Calculated properties

| formula | space group | case | method | calculated energy gap [eV] |
|---|---|---|---|---|
| TlInSeCl6 | I-4 | on the lattice of TlInSeBr6 | N12-SX | 3.54 |
| Cu4HfTe4 | I-42m | - | GGA-PBEsol | 1.15 |
| MgHg2Zn3S6 | P3m1 | at 1.5 GPa | HSE | 1.90 |
| MgB2GeO6 | R-3 | +4.5% biaxial strain in the (11-20) plane | HSE | 6.01 |
| ZnSnTe2 | R-3m | - | GGA-PBEsol | 0.00 |
| CuPb2As3 | Cc | +1.5% biaxial strain in the (010) plane | r²SCAN | 0.00 |
| ThCr2Si2-type SrCo2Si2 | I4/mmm | - | HSE12 | 0.00 |
| SrZn2O3 | Immm | -4.5% biaxial strain in the (001) plane, other dimensions held | r²SCAN | 1.90 |
| YBi3O4Se2 | Amm2 | +0.5% biaxial strain in the (001) plane | HSE12s | 2.08 |
| ZrPtSi2 | R-3m | - | r²SCAN | 0.00 |
| Cs2Pt | Fm-3m | - | PBE0 | 2.68 |
| Ti4CuGaC2 | P-6m2 | - | rMS-RPBEl | 0.00 |
| Fr6H2BrCl3 | Cm | +3% biaxial strain in the (100) plane, other dimensions held | HSE | 3.44 |
| MgTiF6 | C2/m | - | LDA | 4.73 |
| chalcopyrite BeSiAs2 | I-42d | - | HSE | 1.69 |
| TiZnGa2 | C2/m | - | HSE | 0.00 |